We ran MACE-MPA-0 (machine-learned potential) on Ge2BiSb3Te8 (space group #6) and found that its lowest zone-centre optic mode frequency (negative when imaginary) is 12.67 cm-1. We ran GGA-PBE on K2TaSbO6 (space group #225) and found that its lowest zone-centre optic mode frequency (negative when imaginary) is 144.3 cm-1. We ran GGA-PBE on intermetallic TiNbAl6 (space group #65) (-0.5% uniaxial deformation along [100]) and found that its lowest zone-centre optic mode frequency (negative when imaginary) is 159.7 cm-1. When InGaAlP3 (indium gallium aluminum phosphide) (space group #156) (-2.25% strain along [1-100], no Poisson relaxation) is calculated with PET-OMAD-S (machine-learned potential), the lowest zone-centre optic mode frequency (negative when imaginary) is 51.26 cm-1. When intermetallic Fe6CoPt (space group #38) is calculated with EAM (force field), the lowest zone-centre optic mode frequency (negative when imaginary) is 97.10 cm-1. We ran rigid-ion Morse (force field) on Mg3Zn4O7 (magnesium zinc oxide) (space group #44) and found that its lowest zone-centre optic mode frequency (negative when imaginary) is 50.54 cm-1. When MnFe2 (space group Cmmm) is calculated with MEAM (force field), the lowest zone-centre optic mode frequency (negative when imaginary) is 113.3 cm-1. When Zr3Sn3N8 (zirconium tin nitride) (space group #174) is calculated with GGA-PBE, the lowest zone-centre optic mode frequency (negative when imaginary) is 56.11 cm-1. We ran r2SCAN meta-GGA on Cd2Hg2S3Se (space group P3m1) and found that its lowest zone-centre optic mode frequency (negative when imaginary) is 20.58 cm-1. We ran PET-OMat-S (machine-learned potential) on TiNbS4 (titanium niobium sulfide) (space group #14) and found that its lowest zone-centre optic mode frequency (negative when imaginary) is 41.39 cm-1. We ran PET-MAD-S 1.6 (machine-learned potential) on B2NP (space group #156) (+1% (11-20) biaxial strain) and found that its lowest zone-centre optic mode frequency (negative when imaginary) is 302.4 cm-1. When intermetallic Fe2Co2Pd3Ni (space group #10) is calculated with EAM (force field), the lowest zone-centre optic mode frequency (negative when imaginary) is 47.07 cm-1. We ran SevenNet-l3i5 (machine-learned potential) on LiBrF6 (space group #148) (remark: doubtful: it relaxed to a cell whose proportions differ from the given one's by over 8%) and found that its lowest zone-centre optic mode frequency (negative when imaginary) is 20.45 cm-1. When zirconium mononitride (ZrN) (space group #194) is calculated with GGA-PBEsol, the lowest zone-centre optic mode frequency (negative when imaginary) is 125.2 cm-1. We ran PET-OMAD-S+D3(BJ) (machine-learned potential) on MoSeTe (space group P-3m1) (+1% biaxial strain in the (0001) plane) and found that its lowest zone-centre optic mode frequency (negative when imaginary) is 34.02 cm-1. We ran r2SCAN meta-GGA on magnesium silicon arsenide (MgSiAs2) (space group #156) and found that its lowest zone-centre optic mode frequency (negative when imaginary) is 56.66 cm-1. When Ga5ScN6 (space group P3m1) is calculated with GGA-PBE, the lowest zone-centre optic mode frequency (negative when imaginary) is 60.32 cm-1, the direction-averaged optical dielectric constant is 6.242 and the static refractive index n(0) averaged over directions is 2.498. We ran SevenNet-0 (machine-learned potential) on Pb2CaMoO6 (lead calcium molybdenum oxide) (space group #225) (fixed Ba2CaMoO6 cell) and found that its lowest zone-centre optic mode frequency (negative when imaginary) is -186.7 cm-1. We ran GGA-PBEsol on a two-dimensional crystal of tungsten telluride (WTe2) (uniaxially strained in-plane by +0.8%, normal to a shortest lattice vector) and found that its lowest zone-centre optic mode frequency (negative when imaginary) is 121.9 cm-1. We ran GGA-PBE on ordered Hf0.5Zr0.5 (space group #166) and found that its lowest zone-centre optic mode frequency (negative when imaginary) is 64.09 cm-1. We ran PET-OMat-S (machine-learned potential) on a two-dimensional crystal of ordered Sb2S1.5Se0.5Te (+2% uniaxial strain along the shortest lattice vector) and found that its lowest zone-centre optic mode frequency (negative when imaginary) is -30.17 cm-1. When MgCd2Te3 (magnesium cadmium telluride) (space group #156) (+2% biaxial strain in (0001), no Poisson relaxation) is calculated with GGA-PBEsol, the lowest zone-centre optic mode frequency (negative when imaginary) is 25.57 cm-1. When O3-NaScO2 (space group #166) (-1.5% (0001) biaxial strain) is calculated with GGA-PBEsol, the lowest zone-centre optic mode frequency (negative when imaginary) is 172.2 cm-1, the direction-averaged optical dielectric constant is 3.851, the static refractive index n(0) averaged over directions is 1.962 and the birefringence Δn (n_e − n_o) is -0.275. When 3R graphite (carbon) (-0.75% (0001) biaxial strain) is calculated with rev-vdW-DF2, the lowest zone-centre optic mode frequency (negative when imaginary) is 853.5 cm-1. We ran PET-OMat-S (machine-learned potential) on Na3SrYSe4 (sodium strontium yttrium selenide) (space group #215) and found that its lowest zone-centre optic mode frequency (negative when imaginary) is 45.75 cm-1. When HfMoN2 (hafnium molybdenum nitride) (space group #187) (P = 12 GPa) is calculated with MACE-MPA-0 (machine-learned potential), the lowest zone-centre optic mode frequency (negative when imaginary) is 150.9 cm-1. When ordered In0.5Al0.5As0.5Sb0.5 (space group #156) is calculated with DFT-LDA, the lowest zone-centre optic mode frequency (negative when imaginary) is 38.15 cm-1. We ran GGA-PBEsol on ordered Hg0.25Zn0.75S (space group #115) (+1.2% (001) biaxial strain) and found that its lowest zone-centre optic mode frequency (negative when imaginary) is 34.45 cm-1. When ordered Sn0.5Ge0.25Si0.25O2 (space group #82) is calculated with GGA-PBEsol, the lowest zone-centre optic mode frequency (negative when imaginary) is 97.71 cm-1, the direction-averaged optical dielectric constant is 4.791 and the static refractive index n(0) averaged over directions is 2.189. We ran GGA-PBEsol on Cs2Pb2Cl3Br3 (space group Pmmm) and found that its lowest zone-centre optic mode frequency (negative when imaginary) is -30.33 cm-1. When A-type yttria (space group #164) is calculated with MACE-MPA-0 (machine-learned potential), the lowest zone-centre optic mode frequency (negative when imaginary) is 131.9 cm-1. When ordered CdSe0.5Te0.5 (space group #156) (P = 2 GPa) is calculated with GGA-PBEsol, the lowest zone-centre optic mode frequency (negative when imaginary) is 21.86 cm-1.